Calculated properties

formula & symmetry & case & theory & remark & electron band mass [m_0] \\
\hline
CsRbMnI6 & F-43m & - & MS0 & - & 0.44 \\
CsIBrF & I4/mmm & - & r2SCAN+rVV10 & - & 0.38 \\
TaGaOCl4 & C2 & sheet, 1 layer & rVV10 & - & 0.71 \\
BaSrPtO3 & C2/m & - & AM05 & doubtful: the gap is so narrow that the bands may be inverted & 0.39 \\